Calculated properties

Cd3Se2S in Cc, Se vacancy, site 4a at 0.38 0.08 0.13; DD-RSH-CAM; E(+2/0) - E<sub>VBM</sub>: 1.56 eV; E<sub>CBM</sub> - E(+2/0): 0.64 eV